First-principles data

amorphous HfO2 with 6.7 OH per nm², HfCl4 adsorbed on a full inhibitor layer of aniline (bound by aniline + OH* → C6H6N* + H2O; 4.2 per nm²), less one molecule per cell,, 1.19 nm² cell; transition-state theory on HSE06-D3(BJ)//r2SCAN+rVV10 (remark: not checked against measurements; it binds more strongly between the inhibitors; one patch of a glass that a learned potential made; rates may be too high at low temperature; with estimated vibrations); Arrhenius activation energy Ea,des for desorption of the intact molecule, T = 250 °C: 0.96 eV; common logarithm of k_des in s⁻¹ for the molecularly adsorbed species leaving intact at 150 °C: 6.8; common logarithm of k_des in s⁻¹ for the molecularly adsorbed species leaving intact at 250 °C: 9.0; common logarithm of k_des in s⁻¹ for the molecularly adsorbed species leaving intact at 350 °C: 10.4